Calculated properties

compound & case & functional & remark & result \\
\hline
Cu in place of an interfacial Al atom in the NiAl(110)/Ru(0001) coincidence cell & one impurity atom per 0.93 nm², near-coincidence match of 8:15 surface cells, in-plane rotation 30°, misfit accommodated by straining the ruthenium -0.2% and -2.2% & RPBE & not checked against measurements; an idealized interface, with no sites tried inside the Ru & solute segregation energy to the energetically preferred site from a substitutional site in bulk NiAl (negative if bound) -0.10 eV \\
manganese on Ni sites in the NiAl(110) / Si-terminated 3C-SiC(111) coincidence interface & solute in place of Ni, 0.7 Å away from the interface plane, areal density one solute per 1.16 nm², 10:14 cell matching, rotation angle 10.9°, SiC in-plane strains of 1.4% and -0.6% & r2SCAN meta-GGA & not checked against measurements; an idealized interface, with no sites tried inside the SiC & energy change on moving the solute from a substitutional site in bulk NiAl to the segregation site -0.63 eV \\